First-principles data

[GFN1-xTB (tight binding)] Ti3ZrO8 (space group P2/m), biaxially strained by -3% in the (100) plane: computed band gap Eg = 1.61 eV
[DFT-PBEsol] SnSi2CGe2 (space group P3m1), uniaxially strained by -3% along [0001], zero transverse strain: computed band gap Eg = 0.00 eV